Simulation summary

crystal & space group & experimental value & theory & remark & heat of formation [eV per atom] \\
\hline
CrB-type BaPb & Cmcm & formation enthalpy = -36 kcal/mol, or -0.781 eV/atom (298 K) & RPBE+D3 & doubtful: it includes the strain energy of another functional's geometry & -0.55 \\
LaSiGeTaO8 & I-4m2 & - & GGA-PBEsol & - & -2.64 \\
cotunnite-type CaH2 & Pnma & formation enthalpy = -45.1 kcal/mol (orthorhombic, C29 type) & RPBE & doubtful: it includes the strain energy of another functional's geometry & -0.47 \\
monoclinic Cd$_{2}$Hg$_{2}$MgS$_{2}$Te$_{3}$ & Cm & - & SevenNet-0 (machine-learned potential) & - & -0.48 \\
orthorhombic SSeSi & Ima2 & - & PBE+D3(BJ) & - & -0.55 \\
V2SnMoO8 & Immm & - & LDA & - & -2.38 \\
trigonal BiC$_{2}$V & P3m1 & - & PET-OMat-S (machine-learned potential) & doubtful: it includes the strain energy of another functional's geometry & 0.82 \\
rhombohedral S$_{2}$Ta & R$\bar{3}$m & S2Ta (phase not stated): formation enthalpy = -354 kJ/mol (298.15 K) & rVV10 & doubtful: it includes the strain energy of another functional's geometry & -1.12 \\
PbSi3C2Ge2 & Pm & - & GGA-PBE & - & 0.38 \\
TaW2C3 & P-6m2 & - & GGA-PBEsol & - & -0.25 \\
orthorhombic Cu$_{2}$GeSe$_{3}$ & Imm2 & formation enthalpy = -173.9 kJ/mol, or -0.3004 eV/atom (298 K, EMF) & r²SCAN & - & -0.30 \\
tetragonal Ge$_{3}$Ni$_{2}$Pt$_{2}$Si & I4mm & - & GGA-PBE & doubtful: it includes the strain energy of another functional's geometry & -0.26 \\